compound, theory, remark, energy relative to the R3m structure [meV/atom]
rock salt silicon carbide, optB88-vdW, doubtful: it includes the strain energy of another functional's geometry, 831.8